First-principles data

Formula, observed, Functional, Remark, Result
F-43m ZnSe(110)/F-43m AlAs(110) interface, the interface of ZnSe with AlAs: valence band offset = 0.4 eV (AlAs's edge is the higher), r2SCAN+rVV10 with HSE06 band edges, -, valence-band edge of the film above that of the substrate -0.53 eV; conduction-band edge of the film above that of the substrate -0.17 eV
P4/nmm LaCuOS(101) on P3121 Te(10-10), -, r2SCAN+rVV10 with HSE06 band edges, -, valence-band edge of the film above that of the substrate -0.01 eV; conduction-band edge of the film above that of the substrate 2.43 eV
F-43m CdTe(110) with an I-42m Zr3GeO8(101) overlayer, -, r2SCAN+rVV10, -, work of separation W_sep 0.71 J/m2; shortest interatomic distance across the interface 2.21 Å
P3121 GeO2(10-10) on Fm-3m Al(111), -, r2SCAN+rVV10, this method missed its lab check, high-frequency relative permittivity ε_∞ of the film normal to the interface 2.99
film of Fm-3m TbTe(100) on Fm-3m HfO2(111), -, r2SCAN+rVV10 with HSE06 band edges, this method failed a lab check: a barrier's change between two metals on one substrate; 4f levels left out, n-type SBH 0.35 eV; p-type SBH 5.08 eV
LaB6(111) (calcium hexaboride type) with a CuZn(110) overlayer, -, r2SCAN+rVV10, -, work of separation W_sep 1.67 J/m2; work of adhesion (lesser of the work of separation and twice the metal surface energy) 1.67 J/m2; contact angle 88 degrees; interfacial separation 1.80 Å
P43212 ZnP2(001) with a P4/nmm TaMoN(001) overlayer, -, r2SCAN+rVV10, this method failed a lab check: work of separation, work of separation W_sep 1.00 J/m2
Au3Ni/amorphous ZrO2 interface, -, r2SCAN with HSE06 band edges, a learned potential made the glass; doubtful, p-type SBH 3.116 eV
Cmc21 ZrGeTe4(010) with a Fm-3m Rh(110) overlayer, -, r2SCAN+rVV10, this method failed a lab check: work of separation, work of separation W_sep 1.92 J/m2
NbS on 4H-SiC(0001), -, r²SCAN, -, interfacial energy per unit area (γ_int) 1.63 J/m2
Pd2Ge contact to Si(111), -, r²SCAN, -, interfacial energy per unit area (γ_int) -0.19 J/m2
amorphous Sc0.9P0.1O1.6/GaN stack, -, r2SCAN with hybrid band edges, a learned potential made the glass, hole barrier height 1.091 eV